Computed values

With r2SCAN+rVV10, we obtain for orthorhombic AlScSr2Se5 (Cmc21) a C44 of 22.7 GPa, a C55 of 38.6 GPa and a C66 of 30.8 GPa.
Calculations on triclinic Ti3La2O9 (P-1) with DFT (r2SCAN) yield a C11 of 239 GPa, a C12 of 117 GPa, a C13 of 92.5 GPa, a C22 of 157 GPa, a C23 of 95.8 GPa and a C33 of 215 GPa.